Calculated properties

In<sub>3</sub>Al<sub>2</sub>As<sub>3</sub>Sb<sub>2</sub> (space group Imm2, orthorhombic)
functional: PET-OMat-S (machine-learned potential)
remark: without LO-TO splitting
maximum zone-center phonon frequency (no LO-TO splitting): 324 cm-1

Lu2MoO6 (space group I-42m)
functional: PBEsol
remark: without LO-TO splitting
maximum zone-center phonon frequency (no LO-TO splitting): 943 cm-1

Co3Pt2PdNi2 (space group Pmmm)
functional: SevenNet-0 (machine-learned potential)
remark: without LO-TO splitting
maximum zone-center phonon frequency (no LO-TO splitting): 229 cm-1

CaMgLa<sub>2</sub>O<sub>5</sub> (space group Immm, orthorhombic)
functional: MACE-MPA-0 (machine-learned potential)
remark: without LO-TO splitting
maximum zone-center phonon frequency (no LO-TO splitting): 730 cm-1

K<sub>2</sub>H<sub>4</sub>SnS<sub>2</sub>O<sub>10</sub> (space group P-1, triclinic)
functional: MACE-MPA-0 (machine-learned potential)
remark: without LO-TO splitting
maximum zone-center phonon frequency (no LO-TO splitting): 3346 cm-1

NdAgSeTe (space group R-3m, rhombohedral)
functional: MACE-MPA-0+D3(BJ) (machine-learned potential)
remark: without LO-TO splitting
maximum zone-center phonon frequency (no LO-TO splitting): 173 cm-1

Mn3Co4 (space group I4mm)
functional: PET-OMat-S (machine-learned potential)
remark: without LO-TO splitting
maximum zone-center phonon frequency (no LO-TO splitting): 275 cm-1

ZrNb<sub>3</sub>Co (space group R3m, rhombohedral)
functional: PET-OMat-S (machine-learned potential)
remark: without LO-TO splitting
maximum zone-center phonon frequency (no LO-TO splitting): 215 cm-1

HfZr<sub>3</sub>Co<sub>4</sub>Pt<sub>4</sub>In<sub>4</sub> (space group P-43m, cubic)
functional: MACE-MPA-0 (machine-learned potential)
remark: without LO-TO splitting
maximum zone-center phonon frequency (no LO-TO splitting): 187 cm-1

C2H6Cl2SO (space group P21), at 2 GPa
functional: rVV10
remark: without LO-TO splitting
maximum zone-center phonon frequency (no LO-TO splitting): 3116 cm-1

Nb3WCo2Si4 (space group C2)
functional: PBEsol
remark: without LO-TO splitting
maximum zone-center phonon frequency (no LO-TO splitting): 505 cm-1

Ni<sub>2</sub>AgAl<sub>4</sub> (space group R3m, rhombohedral)
functional: MACE-MPA-0 (machine-learned potential)
remark: without LO-TO splitting
maximum zone-center phonon frequency (no LO-TO splitting): 306 cm-1

Ge<sub>6</sub>O (space group P-31m, trigonal)
functional: PET-OMat-S (machine-learned potential)
remark: without LO-TO splitting
maximum zone-center phonon frequency (no LO-TO splitting): 160 cm-1

Hf<sub>3</sub>NiC (space group Cmcm, orthorhombic)
functional: PBEsol
remark: without LO-TO splitting
maximum zone-center phonon frequency (no LO-TO splitting): 574 cm-1

Ba<sub>3</sub>Au<sub>4</sub>In<sub>2</sub> (space group C2/m, monoclinic)
functional: PET-OMAD-S (machine-learned potential)
remark: without LO-TO splitting
maximum zone-center phonon frequency (no LO-TO splitting): 137 cm-1

Tl2Ga2SeTe3 (space group Fmm2)
functional: PET-MAD-S 1.6 (machine-learned potential)
remark: without LO-TO splitting
maximum zone-center phonon frequency (no LO-TO splitting): 246 cm-1

ZrNiGe<sub>4</sub> (space group P4/mmm, tetragonal)
functional: PET-OMat-S (machine-learned potential)
remark: without LO-TO splitting
maximum zone-center phonon frequency (no LO-TO splitting): 233 cm-1

SiGe<sub>5</sub> (space group P2<sub>1</sub>/m, monoclinic)
functional: MACE-MPA-0 (machine-learned potential)
remark: without LO-TO splitting
maximum zone-center phonon frequency (no LO-TO splitting): 345 cm-1

Nb<sub>2</sub>Ta<sub>4</sub>Mo<sub>3</sub> (space group P-3m1, trigonal)
functional: SevenNet-0 (machine-learned potential)
remark: without LO-TO splitting
maximum zone-center phonon frequency (no LO-TO splitting): 161 cm-1

CuIn<sub>2</sub>PtO<sub>6</sub> (space group R3, rhombohedral)
functional: MACE-MPA-0 (machine-learned potential)
remark: without LO-TO splitting
maximum zone-center phonon frequency (no LO-TO splitting): 542 cm-1

Hf<sub>6</sub>AlGaN (space group F-43m, cubic)
functional: PET-OMat-S (machine-learned potential)
remark: without LO-TO splitting
maximum zone-center phonon frequency (no LO-TO splitting): 509 cm-1

Ta<sub>3</sub>Mo<sub>5</sub> (space group R32, rhombohedral)
functional: MACE-MPA-0 (machine-learned potential)
remark: without LO-TO splitting
maximum zone-center phonon frequency (no LO-TO splitting): 174 cm-1

NiCo<sub>4</sub> (space group I4/mmm, tetragonal)
functional: PET-OMat-S (machine-learned potential)
remark: without LO-TO splitting
maximum zone-center phonon frequency (no LO-TO splitting): 256 cm-1

ErSBr (space group Pmmn, orthorhombic)
functional: rVV10
remark: without LO-TO splitting
maximum zone-center phonon frequency (no LO-TO splitting): 292 cm-1

Sn<sub>3</sub>Zn<sub>2</sub>SeTe<sub>4</sub> (space group R3m, rhombohedral)
functional: PET-OMat-S (machine-learned potential)
remark: without LO-TO splitting
maximum zone-center phonon frequency (no LO-TO splitting): 155 cm-1

NbV3 (space group P4/nmm)
functional: r2SCAN
remark: without LO-TO splitting
maximum zone-center phonon frequency (no LO-TO splitting): 271 cm-1

IrInF<sub>6</sub> (space group R-3m, rhombohedral)
functional: r2SCAN
remark: without LO-TO splitting
maximum zone-center phonon frequency (no LO-TO splitting): 525 cm-1

TiRuCu (space group I4mm, tetragonal)
functional: PBEsol
remark: without LO-TO splitting
maximum zone-center phonon frequency (no LO-TO splitting): 282 cm-1

Sn4S3Te (space group Amm2)
functional: PBEsol
remark: without LO-TO splitting
maximum zone-center phonon frequency (no LO-TO splitting): 204 cm-1

polonium (Po) (space group P3<sub>2</sub>21, trigonal)
functional: PBEsol
remark: without LO-TO splitting
maximum zone-center phonon frequency (no LO-TO splitting): 87 cm-1

Sb<sub>3</sub>Te<sub>3</sub>O (space group P6<sub>3</sub>/m, hexagonal)
functional: MACE-MPA-0 (machine-learned potential)
remark: without LO-TO splitting
maximum zone-center phonon frequency (no LO-TO splitting): 334 cm-1

Cu<sub>5</sub>AgNi<sub>2</sub> (space group I4/mmm, tetragonal)
functional: EAM (force field)
remark: without LO-TO splitting
maximum zone-center phonon frequency (no LO-TO splitting): 266 cm-1